DFT results

| Compound | Method | Remark | Result |
|---|---|---|---|
| reaction Al(CH$_{3}$)$_{2}$Cl$_{2}$* + NiCl* → Al(CH$_{3}$)Cl$_{2}$* + Ni(CH$_{3}$)Cl* on the Al/Ni-terminated NiAl(110) surface | harmonic transition-state theory on RPBE//rev-vdW-DF2 | only an estimate, as no saddle converged | log10 of the forward rate constant in site⁻¹ s⁻¹ at 200 °C and unit coverages 3.2; log10 of the forward rate constant in site⁻¹ s⁻¹ at 300 °C and unit coverages 4.7; log10 of the forward rate constant in site⁻¹ s⁻¹ at 400 °C and unit coverages 5.7; log10 of the reverse rate constant in s⁻¹ at 300 °C, per site at unit coverages 1.5 |
| surface reaction Ta(cyclo[CCHCHCHCH])(ads) → Ta(ads) + cyclo[CCHCHCHCH](ads) on Al$_{3}$Ta(110) (Al termination) | harmonic transition-state theory on optB88-vdW//rev-vdW-DF2 | the same calculation in rev-vdW-DF2 missed its lab check on barriers; only an estimate, as no saddle converged | log10(k$_{1}$/s⁻¹), forward step, T = 200 °C -12.4; log10(k$_{1}$/s⁻¹), forward step, T = 300 °C -7.9; log10(k$_{1}$/s⁻¹), forward step, T = 400 °C -4.7; log10 of the reverse rate constant in s⁻¹ at 300 °C, per site at unit coverages 9.6 |
| bond-breaking step that turns adsorbed CH$_{2}$CH into adsorbed C$_{2}$H$_{2}$ plus hydrogen adatom on Co/Si-terminated CoSi(100) | harmonic transition-state theory on rev-vdW-DF2 | this method missed its lab check on barriers | log10(k$_{1}$/s⁻¹), forward step, T = 200 °C -1.0; log10(k$_{1}$/s⁻¹), forward step, T = 300 °C 1.4; log10(k$_{1}$/s⁻¹), forward step, T = 400 °C 3.2; log10 of the reverse rate constant in s⁻¹ at 300 °C, per site at unit coverages 7.6 |
| dissociation step *CH$_{3}$C(C)CH → *CH$_{3}$CCH + *C on the (111) facet of Al$_{3}$Sc terminated by both Al and Sc | harmonic transition-state theory on RPBE//rev-vdW-DF2 | - | log10(k$_{1}$/s⁻¹), forward step, T = 200 °C -4.8; log10(k$_{1}$/s⁻¹), forward step, T = 300 °C -1.8; log10(k$_{1}$/s⁻¹), forward step, T = 400 °C 0.3 |